- beta-Si$_{3}$N$_{4}$, P-on-Si substitution neighboring a N monovacancy, charge -1, spin 1/2, on the N site with 3 Si at a mean 1.74 Å, about C1 symmetry, nucleus: Si with 4 N at 1.73 to 1.74 Å, 3.14 Å from the atom with the most spin: hybrid DFT (HSE06) (remark: this charge is never the stable one; the isotropic part lacks core polarization) eigenvalue of A(²⁹Si) closest to zero -33.0 MHz, ²⁹Si A-tensor principal component of second-largest magnitude -33.3 MHz, silicon-29 hyperfine interaction along the principal axis of strongest coupling -38.7 MHz
- the reaction RhCl3* + AlCl2* → AlCl3* + RhCl2* on Al/Rh-terminated RhAl(110): r2SCAN+rVV10//rev-vdW-DF2 (remark: this method puts whole depositions too far uphill) ΔE$_{rxn}$ (species adsorbed separately) -0.73 eV